DFT results

* HgIn in R-3m, +2.4% biaxial strain in the (0001) plane, other dimensions held: DFT (PBEsol) (remark: doubtful) strain energy Es 7.337 meV/atom
* Ba2SrTi3O9 in Pmm2, +1% uniaxial strain along [100], other dimensions held: r2SCAN meta-GGA strain energy Es 1.004 meV/atom, uniaxial tensile stress (negative in compression) 2.991 GPa
* Sn2Si2CGe3 in Amm2, +1.5% uniaxial strain along [010]: SevenNet-l3i5 (machine-learned potential) (remark: doubtful: it relaxed to a cell whose proportions differ from the given one's by over 8%) strain energy Es 0.628 meV/atom, uniaxial tensile stress (negative in compression) 0.608 GPa
* delafossite AgInO2 in R-3m, +1% biaxial strain in the (0001) plane: PET-MAD-S 1.6 (machine-learned potential) strain energy Es 1.776 meV/atom, mean in-plane stress (negative in compression) 1.892 GPa
* Al2AsSb in P3m1, +2% biaxial strain in the (0001) plane, other dimensions held: DFT (PBEsol) strain energy Es 9.034 meV/atom, mean in-plane stress (negative in compression) 2.710 GPa
* PtNiSi2 in Pmc21, +3% shear strain between [100] and [010]: PET-OMAD-S (machine-learned potential) strain energy Es 3.725 meV/atom, shearing stress (τ) 2.990 GPa
* SnSi2O6 in C2/c, -1% biaxial strain in the (100) plane: SevenNet-0 (machine-learned potential) strain energy Es 1.635 meV/atom, mean in-plane stress (negative in compression) -2.077 GPa
* MnFe2Ni9 in P4/mmm, +2.25% biaxial strain in the (001) plane: MACE-MPA-0 (machine-learned potential) strain energy Es 8.834 meV/atom, mean in-plane stress (negative in compression) 5.241 GPa
* Ce2SnPbO6 in R3, +3% biaxial strain in the (0001) plane: PET-OMat-S (machine-learned potential) (remark: doubtful) strain energy Es 14.87 meV/atom, mean in-plane stress (negative in compression) 4.429 GPa
* Pb4SSeTe2 in Pmm2, +0.8% biaxial strain in the (010) plane: PET-OMAD-S (machine-learned potential) strain energy Es 1.510 meV/atom, mean in-plane stress (negative in compression) 0.976 GPa
* Ta2NbW2C5 in R-3m, -3% biaxial strain in the (0001) plane: PET-MAD-S 1.6 (machine-learned potential) strain energy Es 26.40 meV/atom, mean in-plane stress (negative in compression) -13.67 GPa
* GeSn5N8 in Pm, +3% biaxial strain in the (001) plane, other dimensions held: DFT (PBE) strain energy Es 18.56 meV/atom, mean in-plane stress (negative in compression) 6.123 GPa
* ZrSnGe4Si2O16 in Cm, -1.6% uniaxial strain along [001]: rigid-ion Morse (force field) strain energy Es 2.662 meV/atom, uniaxial tensile stress (negative in compression) -5.434 GPa
* HfTi4N5 in I4/m, -1.6% uniaxial strain along [100]: PET-OMat-S (machine-learned potential) strain energy Es 3.484 meV/atom, uniaxial tensile stress (negative in compression) -7.023 GPa
* Ga5AlP3As3 in Pmm2, -2% uniaxial strain along [001]: PET-OMat-S (machine-learned potential) strain energy Es 2.148 meV/atom, uniaxial tensile stress (negative in compression) -1.526 GPa
* Pb3Ge2Te5 in R-3m, +1% biaxial strain in the (10-10) plane: PET-OMat-S (machine-learned potential) strain energy Es 1.357 meV/atom, mean in-plane stress (negative in compression) 0.668 GPa
* Zr10Al3Sb3 in P-62m, +1.2% biaxial strain in the (0001) plane: SevenNet-l3i5 (machine-learned potential) strain energy Es 3.200 meV/atom, mean in-plane stress (negative in compression) 1.915 GPa
* Co2Pt3PdNi2 in Pmm2, -3% biaxial strain in the (100) plane: EAM (force field) strain energy Es 14.06 meV/atom, mean in-plane stress (negative in compression) -6.238 GPa
* InAlGa2N3P in Pm, -2% biaxial strain in the (001) plane: RPBE strain energy Es 9.421 meV/atom, mean in-plane stress (negative in compression) -5.045 GPa
* ZnTiCO in R3m, +1.5% biaxial strain in the (10-10) plane: DFT (PBE) strain energy Es 1.897 meV/atom, mean in-plane stress (negative in compression) 1.640 GPa
* ZrTi3Si3Ge in Pm, -2.25% biaxial strain in the (001) plane: PET-OMat-S (machine-learned potential) strain energy Es 12.92 meV/atom, mean in-plane stress (negative in compression) -5.845 GPa
* KInP2S7 in C2, -3% biaxial strain in the (010) plane: MACE-MPA-0 (machine-learned potential) strain energy Es 5.923 meV/atom, mean in-plane stress (negative in compression) -1.219 GPa
* In4Ga3P2As5 in R3m, +1.2% biaxial strain in the (0001) plane: MACE-MPA-0 (machine-learned potential) strain energy Es 2.616 meV/atom, mean in-plane stress (negative in compression) 1.304 GPa
* Sc2InHf2N5 in R-3m, +1% uniaxial strain along [11-20]: MACE-MPA-0 (machine-learned potential) strain energy Es 1.235 meV/atom, uniaxial tensile stress (negative in compression) 2.902 GPa